First-principles data

Task: estimate the r2SCAN result for tungsten at the Σ5 (210)[001] symmetric tilt grain boundary in fcc iridium (substitutional at an Ir site 1.8 Å from the GB plane, one solute per 0.83 nm²) (remark: this method missed its lab check).
Answer: E_seg relative to a substitutional site in bulk Ir (negative if bound) 0.16 eV